Simulation summary

1. amorphous phase of InGaZnO4 (270 K/ps quench), O atom (bonded to 2 In and 1 Zn; 3.26 Å from the defect) at an O vacancy holding one H (charge +1; as H on metal; the missing O was bonded to 1 In and 3 Zn; nearest metals Zn at 1.9 Å, Zn at 1.9 Å, Zn at 2.3 Å, In at 2.4 Å and Ga at 3.6 Å): DFT-r2SCAN (remark: not checked against measurements; a learned potential made the glass; without the cell's charged background, about 0.2 eV higher per unit of positive charge; with the core hole its sign may differ) initial-state oxygen 1s core-electron binding energy minus its mean value in the film without defects -0.23 eV, defect-induced initial-state shift in the O 1s binding energy of the same atom 0.11 eV
2. amorphous In-Ga-Zn-O (In:Ga:Zn = 4:2:3), O atom (bonded to 2 In and 2 Zn; to 2 In and 1 Zn without the defect; 2.73 Å from the defect) at interstitial H (charge -1; as H on metal; nearest metals Zn at 1.6 Å, In at 1.9 Å, In at 2.4 Å, In at 3.1 Å and In at 3.2 Å): DFT-r2SCAN (remark: not checked against measurements; a learned potential made the glass; usually not the lowest form at this charge; includes a lasting rearrangement of the glass; without the cell's charged background, about 0.2 eV higher per unit of positive charge; with the core hole its sign may differ) initial-state oxygen 1s core-electron binding energy minus its mean value in the film without defects -0.20 eV, defect-induced initial-state shift in the O 1s binding energy of the same atom 0.35 eV
3. amorphous In-Ga-Zn oxide (In:Ga:Zn = 1:3:2), O atom (bonded to 1 In, 1 Ga and 2 Zn; 2.46 Å from the defect) at an O vacancy holding one H (charge +1; as H on metal; the missing O was bonded to 3 Ga and 1 Zn; nearest metals Ga at 1.8 Å, Ga at 2.2 Å, Ga at 2.3 Å, Zn at 2.3 Å and Ga at 2.9 Å): DFT-r2SCAN (remark: not checked against measurements; a learned potential made the glass; without the cell's charged background, about 0.2 eV higher per unit of positive charge; with the core hole its sign may differ) initial-state oxygen 1s core-electron binding energy minus its mean value in the film without defects 0.24 eV, defect-induced initial-state shift in the O 1s binding energy of the same atom 0.27 eV
4. amorphous In-Ga-Zn oxide (In:Ga:Zn = 1:1:4), O atom (bonded to 1 In, 1 Ga and 2 Zn; 2.85 Å from the defect) (the lower in shift of 2 such) at an O vacancy (charge 0; the missing O was bonded to 1 Ga and 2 Zn; nearest metals Ga at 1.5 Å, Zn at 1.7 Å, Zn at 1.7 Å, Zn at 3.4 Å and Zn at 3.4 Å): DFT-r2SCAN (remark: not checked against measurements; a learned potential made the glass; with the core hole its sign may differ) initial-state oxygen 1s core-electron binding energy minus its mean value in the film without defects 0.29 eV, defect-induced initial-state shift in the O 1s binding energy of the same atom -0.19 eV